First-principles data

[r²SCAN+rVV10 on r²SCAN geometries] uncovered Cu(111) substrate, one impact of a neutral 25 eV Ar atom, incident along the normal, on a line that passes 0.71 Å from Cu at the top and 1.90 Å from Cu at the top, slab at 0 K, at the moment of the greatest force on the projectile (remark: not checked against measurements; one trajectory, not a mean): E_pot relative to the resting slab plus the isolated projectile = 13.66 eV
[PBEsol on r²SCAN geometries] uncovered Pt(111) substrate, one impact of a neutral 6.8 eV Xe atom, incident angle 30° (0° = normal), undeflected path 0.92 Å from one Pt and 1.86 Å from a second, both in the topmost layer, sample at 0 K, frame with the highest force on the projectile (remark: not checked against measurements; one trajectory, not a mean): E_pot relative to the resting slab plus the isolated projectile = 3.14 eV
[PBEsol on r²SCAN geometries] Cl/Si(100)-(2×1) (two Cl per dimer, one on each atom), one impact of a neutral 15 eV Ar atom, incident along the normal, aimed at a point 0.1 Å from the highest Si atom, on a line that passes 0.75 Å from Cl 1.9 Å above the top and 0.10 Å from Si at the top, slab at 0 K, at the moment of the greatest force on the projectile (remark: not checked against measurements; one trajectory, not a mean): E_pot relative to the resting slab plus the isolated projectile = 6.40 eV
[r²SCAN+rVV10 on r²SCAN geometries] uncovered W(100) substrate, one impact of a neutral 8 eV He atom, incident along the normal, on a line that passes 1.63 Å from W at the top and 1.06 Å from W 1.5 Å below the top, slab at 0 K, at the moment of the greatest force on the projectile (remark: not checked against measurements; one trajectory, not a mean): E_pot relative to the resting slab plus the isolated projectile = 6.74 eV
[r²SCAN+rVV10 on r²SCAN geometries] rearranged form of amorphous SiO2 with F, one impact of a neutral 25 eV Ar atom, incident along the normal, on a line that passes 0.81 Å from F at the top and 1.47 Å from Si 1.3 Å below the top, slab at 0 K, at the moment of the greatest force on the projectile (remark: not checked against measurements; one trajectory, not a mean; a learned potential made the glass): E_pot relative to the resting slab plus the isolated projectile = 8.04 eV
[r²SCAN+rVV10 on r²SCAN geometries] single-layer MoS2 nanosheet, one impact of a neutral 15 eV Ar atom, incident along the normal, on a line that passes 1.44 Å from S at the top and 1.89 Å from S at the top, slab at 0 K, at the moment of the greatest force on the projectile (remark: not checked against measurements; one trajectory, not a mean): E_pot relative to the resting slab plus the isolated projectile = 7.49 eV
[r²SCAN+rVV10 on r²SCAN geometries] clean m-HfO2(-111), one impact of a neutral 75 eV Ar atom, incident along the normal, aimed at a point 0.1 Å from the highest Hf atom, on a line that passes 1.69 Å from O at the top and 0.10 Å from Hf 0.9 Å below the top, slab at 0 K, at the moment of the greatest force on the projectile (remark: not checked against measurements; the pseudopotentials make the closest collision's repulsion too high; one trajectory, not a mean): E_pot relative to the resting slab plus the isolated projectile = 61.93 eV
[PBEsol on r²SCAN geometries] uncovered Mo(110) substrate, one impact of a neutral 25 eV Ar atom, incident along the normal, on a line that passes 0.87 Å from Mo at the top and 0.84 Å from Mo 2.1 Å below the top, slab at 0 K, at the moment of the greatest force on the projectile (remark: not checked against measurements; one trajectory, not a mean): E_pot relative to the resting slab plus the isolated projectile = 13.74 eV
[RPBE on r²SCAN geometries] (0001) plane of graphite, one impact of a neutral 5 eV Ar atom, incident angle 45° (0° = normal), undeflected path 1.90 Å from one C and 1.47 Å from a second, both in the topmost layer, sample at 0 K, frame with the highest force on the projectile (remark: not checked against measurements; one trajectory, not a mean): E_pot relative to the resting slab plus the isolated projectile = 2.04 eV
[RPBE on r²SCAN geometries] rearranged form of amorphous Si3N4 with NH2 and NH, one impact of a neutral 15 eV Ar atom, incident along the normal, on a line that passes 1.12 Å from N 4.2 Å below the top and 0.41 Å from Si 5.2 Å below the top, slab at 0 K, at the moment of the greatest force on the projectile (remark: not checked against measurements; one trajectory, not a mean; a learned potential made the glass): E_pot relative to the resting slab plus the isolated projectile = 6.22 eV
[RPBE on r²SCAN geometries] bare Ru(0001), one impact of a neutral 25 eV F atom, incident along the normal, aimed at a point 0.1 Å from the highest Ru atom, on a line that passes 0.10 Å from Ru at the top and 1.48 Å from Ru 2.0 Å below the top, slab at 0 K, at the moment of the greatest force on the projectile (remark: not checked against measurements; one trajectory, not a mean): E_pot relative to the resting slab plus the isolated projectile = 21.55 eV